an As vacancy near the interface of Al2O3 on In0.5Ga0.5As(110), 0.6 Å into the In0.5Ga0.5As from interface 1, the upper (110) face of In0.5Ga0.5As against Al2O3, at a site bonded to 1 Al + 2 Ga + 1 In | HSE (remark: one site in one model; a metastable level; includes a wider rearrangement of the stack; not converged with the cell's size; this method missed its lab check) | trap energy E<sub>T</sub> − E<sub>V</sub> for the 0/-1 transition, with respect to the In<sub>0.5</sub>Ga<sub>0.5</sub>As valence band: 0.18 eV | trap depth below the In<sub>0.5</sub>Ga<sub>0.5</sub>As conduction band edge, 0/-1 transition: 0.34 eV | 0/-1 trap level above the valence band edge of amorphous Al<sub>2</sub>O<sub>3</sub>: 4.28 eV | (0/-1) charge transition level below the CBM of amorphous Al<sub>2</sub>O<sub>3</sub>: 1.15 eV
an In vacancy near the interface of pseudomorphic In0.5Ga0.5As on InP(001), 6.7 Å into the InP from interface 1, at a site bonded to 4 P | r²SCAN (remark: one site in one model; one charge is only metastable; the defect moves or rebonds away from this site; not converged with the cell's size; the same calculation in HSE06 missed its lab check) | trap energy E<sub>T</sub> − E<sub>V</sub> for the 0/-1 transition, with respect to the In<sub>0.5</sub>Ga<sub>0.5</sub>As valence band: 0.55 eV
missing arsenic atom near the interface of In<sub>0.5</sub>Al<sub>0.5</sub>As coherently grown on In<sub>0.5</sub>Ga<sub>0.5</sub>As(001), z = 5.1 Å into In<sub>0.5</sub>Al<sub>0.5</sub>As, with z = 0 at interface 1, site surrounded by 2 Al and 2 In nearest neighbours | HISS (remark: one site in one model; one charge is only metastable; includes a wider rearrangement of the stack; the same calculation in HSE06 missed its lab check) | trap energy E<sub>T</sub> − E<sub>V</sub> for the -1/-2 transition, with respect to the In<sub>0.5</sub>Ga<sub>0.5</sub>As valence band: 1.48 eV